Simulation summary

Within PBEsol, CoCu2O2Se2Sr2 [I4/mmm, tetragonal] is found to have a density of states within about 0.2 eV of the Fermi level of 0.482 states/eV per atom, a spin polarisation near the Fermi level of -74.15 % and a largest spin moment on one atom of 1.888 μB. N3WY [Pmc2_1, orthorhombic] was studied in RS-DDH, where its onset of strong absorption (10 per μm) equals 3.174 eV, its reflectance at 589 nm equals 28.30 %, its refractive index at 589 nm equals 3.273, its extinction coefficient at 589 nm equals 0.000, its refractive index at 193 nm equals 2.578 and its extinction coefficient at 193 nm equals 2.025. Within PBEsol, cubic BaO3Zr [Pm-3m, cubic] ((110) biaxial strain, ε = -2%) is found to have a lowest optical phonon at the zone centre (negative if imaginary) of 68.36 cm⁻¹, a mean electronic relative permittivity of 4.941 and a long-wavelength refractive index (mean over directions) of 2.223. Measurements on unstrained BaO3Zr (Pm-3m) find an electronic permittivity of 4. AlCuHg2Te4 [Pmn2_1, orthorhombic] (uniaxial ε_[100] = -3%, ε⊥ = 0) was studied in PET-OMAD-S+D3(BJ) (machine-learned potential), where its energy relative to the unstrained cell equals 6.169 meV/atom and its uniaxial stress, positive in tension equals -2.307 GPa. Within PBEsol, ordered Mg0.8Cd0.2Se0.4Te0.6 [R3m, rhombohedral] is found to have a volume of 30.7 Å³ per atom. Ga2NbTa2 [P4/mbm, tetragonal] was studied in LAK, where its calculated band gap equals 0.00 eV. Within HSE06, AgAlCd2S4 [C2, monoclinic] is found to have a calculated band gap of 2.40 eV. Within HSE06, GaMnSi [Pnma, orthorhombic] is found to have a volume of 12.0 Å³ per atom. Within HSE06, Br6Cs2KMo [Fm-3m, cubic] is found to have a shear modulus (Hill average) of 6.22 GPa, a Young's modulus (Hill average) of 16.40 GPa, an elastic constant C11 of 34.69 GPa, an elastic constant C12 of 5.13 GPa, an elastic constant C44 of 3.18 GPa and a Poisson's ratio (Hill average) of 0.318. Within PBEsol, CMn2Si2Ta2 [I4/mmm, tetragonal] is found to have a density of 10.27 g/cm³, a mean distance to the nearest neighbour of 2.121 Å, a lattice constant a of 3.693 Å, a lattice constant c of 12.81 Å and a mean distance from the Ta site to its first shell of neighbours of 2.211 Å. Within r2SCAN+D3(BJ), face-centered cubic Au (uniaxial ε_[110] = +2.4%, ε⊥ = 0) is found to have a density of states within about 0.2 eV of the Fermi level of 0.271 states/eV per atom and a mean Fermi velocity of 14.23 10⁵ m/s. Within LDA, AgBr6K2Mn [C2/m, monoclinic] (spin-unpolarized) (remark: doubtful: it includes the strain energy of another functional's geometry) is found to have an energy relative to the ferromagnetic start of 1435 meV per Mn atom.